With r2SCAN+rVV10, we obtain for a (010)-oriented surface of Hg2CdTe2Se (Cmc21) a surface energy of 0.3 J m-2. Calculations on CdZn4Se4S (I-4) with HSE06 yield a ΔEf of -0.9 eV per atom. Calculations on Y2Te3 (Fddd) with r²SCAN yield a net magnetic moment μ of 0.0 μB/atom. With Meep, on r2SCAN, we obtain for Au3Si (I4/mmm) a polarization contrast ratio of the wire grid at a wavelength of 193 nm of 17.0 dB and a TM transmittance of the wire grid at 193 nm of 27 %.